When the gas-phase dissociative electron attachment e⁻ + CrCp(CO)(NO) → CrCp(CO)⁻ + NO is calculated with B2GP-PLYP-D3(BJ)//ωB97X-D3(BJ) (remark: not checked against measurements; a structure keeps a stray imaginary mode), the reaction threshold energy from thermochemistry at 0 K is 1.33 eV.

When the gas-phase dissociative electron attachment e⁻ + WHEt5 → WEt5 + H⁻ is calculated with PBE0-D3(BJ)//ωB97X-D3(BJ) (remark: not checked against measurements), the reaction threshold energy from thermochemistry at 0 K is 1.45 eV.

When the gas-phase dissociative ionization e⁻ + IrCp(vtms)(CO) → IrCp(CO) + SiMe3(vinyl)⁺ + 2 e⁻ (vtms: vinyltrimethylsilane) is calculated with PBE0-D3(BJ)//ωB97X-D3(BJ) (remark: not checked against measurements; a ground state's spin is unsure), the reaction threshold energy from thermochemistry at 0 K is 11.71 eV.

We ran B2GP-PLYP-D3(BJ)//ωB97X-D3(BJ) on the gas-phase dissociative ionization e⁻ + Hf(NMe2)3(O2CH) → Hf(NMe2)3 + O2CH⁺ (rearranged) + 2 e⁻ (remark: not checked against measurements) and found that its reaction threshold energy from thermochemistry at 0 K is 13.51 eV.

We ran r²SCAN-D4//ωB97X-D3(BJ) on the gas-phase dissociative ionization e⁻ + Cr(CO)4(SMe2) → Cr(CO)4⁺ + Me2S + 2 e⁻ (remark: not checked against measurements; a ground state's spin is unsure) and found that its reaction threshold energy from thermochemistry at 0 K is 9.31 eV.

When the gas-phase ion-pair formation e⁻ + GeMe3(NiPr2) → GeMe3⁻ + NiPr2⁺ (rearranged) + e⁻ is calculated with PBE0-D3(BJ)//ωB97X-D3(BJ) (remark: not checked against measurements), the reaction threshold energy from thermochemistry at 0 K is 6.50 eV.

We ran CCSD(T)//ωB97X-D3(BJ) on the gas-phase dissociative ionization e⁻ + SiPhF2 → SiPhF + F⁺ + 2 e⁻ (remark: not checked against measurements) and found that its reaction threshold energy from thermochemistry at 0 K is 22.34 eV.

We ran PBE0-D3(BJ)//ωB97X-D3(BJ) on the gas-phase dissociative electron attachment e⁻ + RhCp(vtms)(CO) → RhCp(CO)⁻ + SiMe3(vinyl) (vtms: vinyltrimethylsilane) (remark: not checked against measurements) and found that its reaction threshold energy from thermochemistry at 0 K is 0.62 eV.

When the gas-phase dissociative electron attachment e⁻ + SeCl(NEt2) → Se(NEt2)⁻ + Cl is calculated with B2GP-PLYP-D3(BJ)//ωB97X-D3(BJ) (remark: not checked against measurements), the reaction threshold energy from thermochemistry at 0 K is 1.05 eV.

We ran r²SCAN-D4//ωB97X-D3(BJ) on the gas-phase dissociative ionization e⁻ + SeCl(NMe2) → SeCl + NMe2⁺ (rearranged) + 2 e⁻ (remark: not checked against measurements) and found that its reaction threshold energy from thermochemistry at 0 K is 8.17 eV.

When the gas-phase dissociative electron attachment e⁻ + TiCl3(Me-amd) → TiCl2(Me-amd) + Cl⁻ (Me-amd: N,N'-dimethylacetamidinato) is calculated with B2GP-PLYP-D3(BJ)//ωB97X-D3(BJ) (remark: not checked against measurements), the reaction threshold energy from thermochemistry at 0 K is 0.04 eV.

When the gas-phase dissociative electron attachment e⁻ + Ti(NMe2)3(O2CH) → Ti(NMe2)3⁻ + O2CH is calculated with PBE0-D3(BJ)//ωB97X-D3(BJ) (remark: not checked against measurements; a ground state's spin is unsure), the reaction threshold energy from thermochemistry at 0 K is 4.71 eV.